Simulation summary

* an isolated pair of neutral Ti and Fe atoms, lowest electronic state found, the interaction energy over the bare nuclei's repulsion: scalar-relativistic r²SCAN (remark: not checked against measurements; r2SCAN's free Ti atom has a configuration that isn't the lowest in CCSD(T)) ratio of the interatomic potential to the unscreened nuclear Coulomb repulsion at 1.4 Å -3.07e-05, ratio of the interatomic potential to the unscreened nuclear Coulomb repulsion at 1.5 Å -0.000367
* strontium–cadmium neutral-atom pair in isolation, lowest state found, V(r)/(Z_1Z_2e²/4πε_0r): scalar-relativistic r²SCAN (remark: not checked against measurements) ratio of the interatomic potential to the unscreened nuclear Coulomb repulsion at 1.3 Å 0.00310, ratio of the interatomic potential to the unscreened nuclear Coulomb repulsion at 1.4 Å 0.00230, ratio of the interatomic potential to the unscreened nuclear Coulomb repulsion at 1.5 Å 0.00173, ratio of the interatomic potential to the unscreened nuclear Coulomb repulsion at 1.6 Å 0.00131, ratio of the interatomic potential to the unscreened nuclear Coulomb repulsion at 1.8 Å 0.000782, ratio of the interatomic potential to the unscreened nuclear Coulomb repulsion at 2 Å 0.000485
* an isolated pair of neutral Ne and As atoms, lowest electronic state found, the interaction energy over the bare nuclei's repulsion: scalar-relativistic r²SCAN (remark: not checked against measurements) ratio of the interatomic potential to the unscreened nuclear Coulomb repulsion at 0.15 Å 0.346, ratio of the interatomic potential to the unscreened nuclear Coulomb repulsion at 0.2 Å 0.266, ratio of the interatomic potential to the unscreened nuclear Coulomb repulsion at 0.25 Å 0.213, ratio of the interatomic potential to the unscreened nuclear Coulomb repulsion at 0.3 Å 0.168, ratio of the interatomic potential to the unscreened nuclear Coulomb repulsion at 0.35 Å 0.133, ratio of the interatomic potential to the unscreened nuclear Coulomb repulsion at 0.4 Å 0.106
* osmium–lead neutral-atom pair in isolation, lowest state found, V(r)/(Z_1Z_2e²/4πε_0r): scalar-relativistic r²SCAN (remark: not checked against measurements) ratio of the interatomic potential to the unscreened nuclear Coulomb repulsion at 0.45 Å 0.0408, ratio of the interatomic potential to the unscreened nuclear Coulomb repulsion at 0.5 Å 0.0315, ratio of the interatomic potential to the unscreened nuclear Coulomb repulsion at 0.6 Å 0.0196, ratio of the interatomic potential to the unscreened nuclear Coulomb repulsion at 0.7 Å 0.0128, ratio of the interatomic potential to the unscreened nuclear Coulomb repulsion at 0.8 Å 0.00856, ratio of the interatomic potential to the unscreened nuclear Coulomb repulsion at 0.9 Å 0.00583
* antimony–iridium neutral-atom pair in isolation, lowest state found, V(r)/(Z_1Z_2e²/4πε_0r): scalar-relativistic r²SCAN (remark: not checked against measurements; lacks spin-orbit coupling, which matters here) ratio of the interatomic potential to the unscreened nuclear Coulomb repulsion at 1.1 Å 0.00388, ratio of the interatomic potential to the unscreened nuclear Coulomb repulsion at 1.2 Å 0.00273, ratio of the interatomic potential to the unscreened nuclear Coulomb repulsion at 1.3 Å 0.00191, ratio of the interatomic potential to the unscreened nuclear Coulomb repulsion at 1.4 Å 0.00130, ratio of the interatomic potential to the unscreened nuclear Coulomb repulsion at 1.5 Å 0.000849, ratio of the interatomic potential to the unscreened nuclear Coulomb repulsion at 1.6 Å 0.000526
* an isolated pair of neutral H and Zr atoms, lowest electronic state found, the interaction energy over the bare nuclei's repulsion: scalar-relativistic r²SCAN (remark: not checked against measurements; r2SCAN's free Zr atom has a configuration that isn't the lowest in CCSD(T)) ratio of the interatomic potential to the unscreened nuclear Coulomb repulsion at 0.4 Å 0.137, ratio of the interatomic potential to the unscreened nuclear Coulomb repulsion at 0.45 Å 0.115, ratio of the interatomic potential to the unscreened nuclear Coulomb repulsion at 0.5 Å 0.0968, ratio of the interatomic potential to the unscreened nuclear Coulomb repulsion at 0.6 Å 0.0676, ratio of the interatomic potential to the unscreened nuclear Coulomb repulsion at 0.7 Å 0.0472, ratio of the interatomic potential to the unscreened nuclear Coulomb repulsion at 0.8 Å 0.0329
* iron–gold neutral-atom pair in isolation, lowest state found, V(r)/(Z_1Z_2e²/4πε_0r): scalar-relativistic r²SCAN (remark: not checked against measurements) ratio of the interatomic potential to the unscreened nuclear Coulomb repulsion at 0.8 Å 0.0116, ratio of the interatomic potential to the unscreened nuclear Coulomb repulsion at 0.9 Å 0.00777, ratio of the interatomic potential to the unscreened nuclear Coulomb repulsion at 1 Å 0.00530, ratio of the interatomic potential to the unscreened nuclear Coulomb repulsion at 1.1 Å 0.00366, ratio of the interatomic potential to the unscreened nuclear Coulomb repulsion at 1.2 Å 0.00255, ratio of the interatomic potential to the unscreened nuclear Coulomb repulsion at 1.3 Å 0.00175
* magnesium–sulfur neutral-atom pair in isolation, lowest state found, V(r)/(Z_1Z_2e²/4πε_0r): scalar-relativistic r²SCAN (remark: not checked against measurements) ratio of the interatomic potential to the unscreened nuclear Coulomb repulsion at 1.5 Å 0.00299, ratio of the interatomic potential to the unscreened nuclear Coulomb repulsion at 1.6 Å 0.00141, ratio of the interatomic potential to the unscreened nuclear Coulomb repulsion at 1.8 Å -0.000641, ratio of the interatomic potential to the unscreened nuclear Coulomb repulsion at 2 Å -0.00160